AgCd₂TlSe₄ (I-42m, #121) by vdW-DF-cx (remark: doubtful: it includes the strain energy of another functional's geometry) → E_f -0.30 eV per atom
Al3B2As4Sb (R3m) by N12 → E_f 0.10 eV per atom
In4Co (I4/mmm) by HSE → E_f 0.24 eV per atom
Mg₂PbSiP₄ (I-4, #82) by HSE → E_f -0.33 eV per atom
RaB₂H₆ (R3m, #160) by r²SCAN+SOC → E_f -0.42 eV per atom
LaHf₂CoIr (Cmcm, #63) by HSE → E_f -0.42 eV per atom
Ti₂Se₃ (R-3c, #167) by rSCAN (remark: doubtful: it includes the strain energy of another functional's geometry) → E_f -1.30 eV per atom
MgCd₂O₃ (Cc, #9) by DFT-LDA (remark: doubtful: it includes the strain energy of another functional's geometry) → E_f -1.62 eV per atom